## AgBSe2 in P-1
DFT-LDA results
electron effective mass: 0.29 electron masses

## tetragonal CaTi$_2$Ir$_2$ in No. 139, (100) surface, 4.2 Å thick film
BLYP results
work function: 2.2 eV

## cubic CrIr$_3$ in No. 221, platinum substitutional on iridium, 1 in every 24 substituted
DFT (PBEsol) results
lattice constant a: 3.780 Å
mean distance from the doped site to its 12 nearest neighbours: 2.689 Å
change in volume per atom: 0.253 %

## Ta2RuN3 in P-62m, (10-10) surface, 8.9 Å film
r2SCAN meta-GGA results
mean distance to the nearest neighbour: 2.016 Å
distance between the film's outermost nuclei: 8.136 Å
shortest distance between two atoms: 1.942 Å

## orthorhombic In$_3$Al$_2$As$_4$Sb in No. 44, (010) surface, 8.5 Å thick film
HSEsol+SOC results
electron affinity: 3.9 eV

## tetragonal LaRhNiSnAs in No. 129
r2SCAN meta-GGA results
density of states within about 0.2 eV of the Fermi level: 0.569 states/eV per atom

## tetragonal MgMo$_2$Ni$_2$Rh in No. 107
r2SCAN meta-GGA results
formation energy: -0.1 eV per atom

## trigonal CuZnTe$_2$ in No. 156, (11$\bar{2}$0) surface, 8.3 Å thick film
r2SCAN+rVV10 results
density of states within about 0.2 eV of the Fermi level: 0.472 states/eV per atom

## BaAl2Se2Te2 in Cccm, neutral Se vacancy, 28-atom cell, from the pure elements
BLYP results
remark: doubtful: it includes the strain energy of another functional's geometry
formation energy: 2.9 eV

## tetragonal Mn$_8$Co in No. 139, (101) surface, 6.2 Å thick film
PET-OMat-S (machine-learned potential) results
surface energy: 2.7 J/m²

## rhombohedral Al$_6$BP$_7$ in No. 160, selenium substitutional on phosphorus (site 4 of 7), 1 in every 21 substituted
DFT (PBEsol) results
substitution energy: 0.5 eV

## monoclinic ZrTi$_3$V$_2$C$_6$ in No. 12, (110) surface, 8.7 Å thick film
HSE06 hybrid DFT results
theoretical band gap: 0.0 eV